First-principles data

α-quartz O2Si, interstitial hydrogen atom, charge 0, spin 1/2, about C2 symmetry, nucleus: O with 2 Si at 1.61 Å, 2.36 Å from the atom with the most spin, mean of 2 alike by HSE06 (remark: this charge is never the stable one) → local p-channel spin population (PAW-sphere projection) 0.018 electrons